Calculated properties

We ran PET-OMAD-S (machine-learned potential) on Mo2CSi [P6_3/mmc, hexagonal] (keeping the Ti2CSi lattice) and found that its lowest optical phonon frequency at Γ (imaginary shown as negative) is 79.70 1/cm.
When LaFBr2 [P6_3/mmc, hexagonal] (uniaxial [11-20] strain of +1.5%, laterally clamped) is calculated with rVV10, the lowest optical phonon frequency at Γ (imaginary shown as negative) is 19.87 1/cm.
When Heusler GaCo2Fe ((001) plane strained biaxially by +0.8%) is calculated with PET-OMat-S (machine-learned potential), the lowest optical phonon frequency at Γ (imaginary shown as negative) is 203.7 1/cm.
When CrSi2 [Fddd] (+3% biaxial strain in the (001) plane, other dimensions held) is calculated with GGA-PBEsol, the lowest optical phonon frequency at Γ (imaginary shown as negative) is 164.7 1/cm.
We ran GGA-PBEsol on GaInAu2O4 [Pmma, orthorhombic] and found that its lowest optical phonon frequency at Γ (imaginary shown as negative) is 39.62 1/cm.
When PtSe2 [R-3m, rhombohedral] (at p = 0.5 GPa) is calculated with HSE06+D3(BJ), the lowest optical phonon frequency at Γ (imaginary shown as negative) is 192.6 1/cm.
We ran HSE on Zn2IrSr [R3m, rhombohedral] ((0001) plane strained biaxially by -4.5%) and found that its lowest optical phonon frequency at Γ (imaginary shown as negative) is 52.17 1/cm.
When HfSiCSn [P3m1] is calculated with r²SCAN, the lowest optical phonon frequency at Γ (imaginary shown as negative) is 26.12 1/cm.
We ran r²SCAN on Sc2Sr3O6 [I4/mmm, tetragonal] ((001) plane strained biaxially by +2.4%) and found that its lowest optical phonon frequency at Γ (imaginary shown as negative) is 53.64 1/cm, its average electronic part of the relative permittivity is 3.712, its n∞ (orientational average) is 1.927 and its extraordinary minus ordinary refractive index is -0.004.
When WC-type MoP is calculated with MACE-MPA-0 (machine-learned potential), the lowest optical phonon frequency at Γ (imaginary shown as negative) is 197.7 1/cm.
We ran PET-MAD-S 1.6 (machine-learned potential) on GaSb (under +1.2% shear between [001] and [110]) and found that its lowest optical phonon frequency at Γ (imaginary shown as negative) is 220.6 1/cm.
We ran r²SCAN on Ni4W [I4/m, tetragonal] (uniaxial [100] strain of +2%, laterally clamped) and found that its lowest optical phonon frequency at Γ (imaginary shown as negative) is 172.7 1/cm.